## initially bare amorphous InGaZnO4, then modified (added HCl: 1.7 per nm²), recoil ejection of Cl from the surface, kick along the outward normal to the Cl atom, which has 1 Cl-Ga bond to the surface and lies 0.61 Å below the highest atom, 1.16 nm² cell at 0 K, one trajectory after a recoil of 5.158 eV
r2SCAN molecular dynamics results
remark: a learned potential made the glass
spin moment inside the atomic spheres of the chlorine at 10.3 fs: 0.00 μ_B
spin moment inside the atomic spheres of the chlorine at 20.8 fs: 0.00 μ_B
spin moment inside the atomic spheres of the chlorine at 34.3 fs: 0.00 μ_B
spin moment inside the atomic spheres of the chlorine at 50.8 fs: 0.00 μ_B
spin moment inside the atomic spheres of the chlorine at 68.8 fs: 0.36 μ_B
spin moment inside the atomic spheres of the chlorine at 91.3 fs: 0.41 μ_B